Calculated properties

Q: What does r2SCAN+rVV10 give for the (10-1) surface of Nb2S9 (P-1) (ending in S over S, S, S, S, S and 2 S)?
A: The surface energy is 0.2 J/m2.

Q: What does r²SCAN give for the orthorhombic Sc2Te (001) surface (Pnma) (terminated by half a layer of Sc, with Te, Sc, Te, Sc, Sc, Sc, ScTe, ScTe, Sc, Sc, Sc, Te, Sc, Te, 2 Sc and Te beneath)?
A: The surface energy is 1.0 J/m2.

Q: What does r2SCAN+rVV10 give for the monoclinic AsSe2 (110) surface (C2/m) (As-terminated, with Se beneath)?
A: The surface energy is 0.3 J/m2.

Q: What does r2SCAN+rVV10 give for the triclinic As2Te3O11 (010) surface (P-1) (O-terminated, with Te, half a layer of O and As beneath)?
A: The surface energy is 0.5 J/m2.

Q: What does r²SCAN give for the monoclinic Y2Al3Si2 (001) surface (C2/m) (Si-terminated, with Y beneath)?
A: The surface energy is 1.2 J/m2.

Task: estimate the r2SCAN+U result for the monoclinic BiCo2BP2O10 (010) surface (P21/m) (terminated by half a layer of O, with half a layer of O, P, Co, O, O, BiBO2, O, O, Co, P and 2 O beneath).
Answer: surface energy 1.3 J/m2

Q: What does r2SCAN+rVV10 give for the (102) surface of In4As3Te (I-42m) (ending in In over In2As3Te)?
A: The surface energy is 0.5 J/m2.

Q: What does r²SCAN give for the alpha-Cu2V2O7 (110) surface (terminated by 3 O (out of CuVO4), with CuVO (out of CuVO4) and V beneath)?
A: The surface energy is 0.5 J/m2.